When oxygen vacancy in low-density amorphous InGaZnO₄ (5.53 g/cm³) (S3 (168-atom structural model)) is calculated with HSE06 (relaxed in HSE06) + transition-state theory with r2SCAN prefactors (remark: a learned potential made the glass; not checked against measurements; corrected for the glass's own relaxation), the log D (base 10, D in cm²/s) at 100 °C with EF pinned at the CBM and trapping in the 0 charge state is -17.9, the log D (base 10, D in cm²/s) at 200 °C with EF pinned at the CBM and trapping in the 0 charge state is -14.4, the log D (base 10, D in cm²/s) at 300 °C with EF pinned at the CBM and trapping in the 0 charge state is -12.2 and the log D (base 10, D in cm²/s) at 400 °C with EF pinned at the CBM and trapping in the 0 charge state is -10.6.
We ran optB86b-vdW on r2SCAN geometries on a Sb atom occupying an Al lattice site in ruthenium aluminide in Pm3̄m (chemical-potential range limited by precipitation of the pure elements or by vacancies forming spontaneously, without other compounds as competing phases) (remark: not checked against measurements) and found that its Sb impurity formation energy in the Ru-rich limit, referenced to bulk Sb is -0.19 eV and its Sb impurity formation energy in the Al-rich limit, referenced to bulk Sb is 1.06 eV.
We ran ωB97M-V with measured sublimation enthalpies on the reaction W(C6H6)2(g) + 12 N2O(g) → W(s) + C6H6(g) + 6 CO2(g) + 3 H2(g) + 12 N2(g) (remark: this method missed its lab check) and found that its enthalpy of reaction at 298 K is -38.68 eV.
When an ordered monolayer of the thiol C12H23F3S (R-SH → RS* + H*, R = 12,12,12-trifluorododecyl, H* on a surface anion) on bare α-Al2O3(0001) (3.83 molecules per nm², 3 per cell) is calculated with rev-vdW-DF2 (remark: this kind of calculation missed its lab check; such changes were mostly too negative; protons moved, so the layer isn't quite the equation's product; includes a rearrangement of the surface; a surface atom has sunk, which raises the work function, and another form may be as low), the WF shift vs. uncoated substrate (flat-band vacuum-level step) is 1.89 eV.
We ran DFT-PBEsol on diffusion of the pair of substitutional Mn and a vacancy on Si sites along the (114)[1-10] symmetric tilt grain boundary in C11b MoSi2 (remark: not checked against measurements) and found that its migration barrier Em, [11̄0] direction is 2.15 eV.
When the band of the symmetric C-H stretch of CH3 bonded to Si (2 modes per cell) at the reacting site after the step SiMe3* → SiMe2* + Me* (earlier: SiMe3(NMe2) dissociates at its bond to NMe2) on Al(111) with no preadsorbed species (A_cell = 1.1 nm²) is calculated with DFT-PBEsol (remark: not checked against measurements; the product may have lower forms), the IR intensity per cell with the field normal to the surface is 7.7 km/mol.
We ran HISS on interstitial O near the interface of HfO2/SiO2 on Si(001) (0.8 Å into the Si from interface 1, the upper (001) face of Si against SiO2, bonded to 2 Si at charge 0, bonded to 2 Si at charge -2) (remark: one site in one model; one charge is only metastable; the defect moves or rebonds away from this site; not converged with the cell's size; its depth differs with its charge; the same calculation in HSE06 missed its lab check) and found that its 0/-1 trap level above the silicon valence band edge is 6.01 eV and its -1/-2 trap level above the silicon valence band edge is -3.52 eV.
When HfO₂ in the monoclinic P21/c phase with cation-site fractions of 3.12% Al and 3.12% Y and a compensating O-site vacancy fraction of 1.56% (no applied stress, one SQS realization with cell contents Hf₃₀AlYO₆₃) is calculated with HSE06 on r2SCAN+rVV10 geometries (remark: not checked against measurements), the calculated bandgap energy (counting any defect levels) is 5.5 eV.
We ran r2SCAN+rVV10//rev-vdW-DF2 on the surface step SiH₂I₂* → SiH₂I* + I* on the Ni termination of δ-Ni₂Si(100) (cell axes b < a < c) covered beforehand with 5.7 CO per nm² (lateral cell area: 1.05 nm²) (remark: not checked against measurements; the layer rearranges into a higher form than its reference, and a lower one may exist; it may split as it lands) and found that its ΔE_rxn (species adsorbed separately) is -0.66 eV.
When thermal ALD of Mo on Mo(111) from MoO2I2, then N2H4 (doses: 10 Pa for 2 s then 100 Pa for 10 s, with 5 s purges) is calculated with a mean-field microkinetic model on r2SCAN+rVV10//rev-vdW-DF2 (worse than guessing on published processes) (remark: this model missed its lab check; a real surface may go on oxidising; saturation is unsure, as dense layers rebuild the surface; no growth of Mo, with solid MoO2 favoured; that may be false, as this functional puts deposition too far uphill; the precursor alone deposits more if its residues can form a compound), the net growth per cycle (GPC) of Mo at 300 °C is 0.00 atoms/nm² and the net growth per cycle (GPC) of Mo at 400 °C is 0.045 atoms/nm².
We ran HSE06 on r2SCAN geometries on an H atom (of a hydroxyl; nearest O at 0.977 and 1.73 Å; its O has Ga at 1.91 Å (which has 5 O), Zn at 2.15 Å (4 O)) at interstitial H (charge -1; as a hydroxyl; nearest metals Ga at 2.4 Å, In at 2.5 Å, Ga at 2.7 Å, Zn at 2.7 Å and In at 2.7 Å) in amorphous indium gallium zinc oxide with an atomic ratio of In:Ga:Zn = 2:1:1 (remark: such values missed their lab check, which had only other elements; a learned potential made the glass; metals trap two of the electrons, and in HSE06 such forms are almost never as stable as charge +1; includes a lasting rearrangement of the glass) and found that its ²H NMR quadrupolar coupling parameter C_Q is 0.242 MHz and its EFG asymmetry parameter η is 0.07.
When Co(CH₂CHCH₂)(CO)₃ + SiHCl₃ → Co(SiCl₃)(CO)₃ + CH₃CHCH₂ (silylation, gas phase) is calculated with transition-state theory with Eckart tunneling on PBE0-D3(BJ)//ωB97X-D3(BJ) (remark: not checked against measurements; part of the path wasn't followed, so the barrier may be higher), the log10(k∞/cm³ molecule⁻¹ s⁻¹) at 100 °C is -24.6, the log10(k∞/cm³ molecule⁻¹ s⁻¹) at 200 °C is -22.6, the log10(k∞/cm³ molecule⁻¹ s⁻¹) at 300 °C is -21.3 and the log10(k∞/cm³ molecule⁻¹ s⁻¹) at 400 °C is -20.3.